## β-silicon triboride, missing silicon atom, 8h site at (0, 0.15, 0.0)
hybrid DFT (HSE06) results
remark: further charges may be stable
transition level above valence band (0/-1): 1.53 eV
transition level below conduction band (0/-1): 0.65 eV